Simulation summary

an isolated pair of neutral S and I atoms, lowest electronic state found, relative to the separate atoms / scalar-relativistic Hartree-Fock (remark: not checked against measurements) / V(r = 0.6 Å): 927.9 eV / V(r = 0.7 Å): 559.7 eV / V(r = 0.8 Å): 351.1 eV / V(r = 0.9 Å): 231.7 eV / V(r = 1 Å): 157.8 eV / V(r = 1.1 Å): 108.9 eV